Computed values

HfGe2SiO8 (space group #119); RS-DDH; calculated smallest direct gap 4.179 eV
BaSr2Cu3O6 (space group #12); r²SCAN+D3(BJ)-ATM; density of states within about 0.4 eV of the Fermi level 0.189 states/eV per atom; energy of mixing from SrCuO2 and BaCuO2 in the P4/mmm structure 15.08 meV/atom